Computed values

- FeCoNi3 in Cmcm: DFT-r2SCAN largest site-resolved magnetic moment 3.07 μ_B, saturation magnetization 1.49 T, magnitude of the spin polarisation P at the Fermi energy 56 %, energy change from FM to the most stable non-FM ordering 38 meV per magnetic atom
- Y17MnZr6O36 in P1: DFT-r2SCAN (remark: the magnetic order is undecided) largest site-resolved magnetic moment 4.23 μ_B, saturation magnetization 0.08 T, energy change from FM to the most stable non-FM ordering 0.0 meV per magnetic atom
- FeCo3Al2 in P4/mmm: DFT-r2SCAN largest site-resolved magnetic moment 3.03 μ_B, saturation magnetization 0.89 T, magnitude of the spin polarisation P at the Fermi energy 40 %, energy change from FM to the most stable non-FM ordering 21 meV per magnetic atom
- beta-BiFeO3 in Pnma: DFT-r2SCAN largest site-resolved magnetic moment 3.82 μ_B, saturation magnetization 0.00 T, energy change from FM to the most stable non-FM ordering -263 meV per magnetic atom; vs expt.: BiFeO3 (R3c): ordered moment 3.8 μB (for Fe, approximate), saturation magnetisation 0.0013 T (298 K, approximate, epitaxial film of an antiferromagnet)
- Ag8Cd15Al8RhO32 in I-4: DFT-r2SCAN (remark: the magnetic order is undecided) largest site-resolved magnetic moment 1.89 μ_B, saturation magnetization 0.04 T, energy change from FM to the most stable non-FM ordering 0.0 meV per magnetic atom
- ReIrGa2 in Fm-3m: DFT-r2SCAN (remark: the magnetic order is undecided) largest site-resolved magnetic moment 0.12 μ_B, saturation magnetization 0.05 T, magnitude of the spin polarisation P at the Fermi energy 5 %, energy change from FM to the most stable non-FM ordering 0.0 meV per magnetic atom
- FeB12S11O54 in P1: r2SCAN+rVV10 (remark: the magnetic order is undecided) largest site-resolved magnetic moment 1.21 μ_B, saturation magnetization 0.03 T, energy change from FM to the most stable non-FM ordering 0.0 meV per magnetic atom
- Mg3Al4Ir(HPO4)4(PO4)4·8H2O in P1: DFT-r2SCAN (remark: the magnetic order is undecided) largest site-resolved magnetic moment 0.57 μ_B, saturation magnetization 0.02 T, energy change from FM to the most stable non-FM ordering 0.0 meV per magnetic atom
- ZrCrGe2 in Pbam: DFT-r2SCAN largest site-resolved magnetic moment 2.72 μ_B, saturation magnetization 0.00 T, magnitude of the spin polarisation P at the Fermi energy 0.00 %, energy change from FM to the most stable non-FM ordering -73 meV per magnetic atom
- CrOs3 in P63/mmc: DFT-r2SCAN largest site-resolved magnetic moment 1.37 μ_B, saturation magnetization 0.00 T, magnitude of the spin polarisation P at the Fermi energy 0.00 %, energy change from FM to the most stable non-FM ordering -24 meV per magnetic atom
- CrTaSe5 in P21/m: r2SCAN+rVV10 (remark: the magnetic order is undecided) largest site-resolved magnetic moment 2.82 μ_B, saturation magnetization 0.22 T, magnitude of the spin polarisation P at the Fermi energy 34 %, energy change from FM to the most stable non-FM ordering 2 meV per magnetic atom
- triclinic NiV2O6: r2SCAN+U+rVV10 (remark: the magnetic order is undecided) largest site-resolved magnetic moment 1.66 μ_B, saturation magnetization 0.24 T, energy change from FM to the most stable non-FM ordering -1 meV per magnetic atom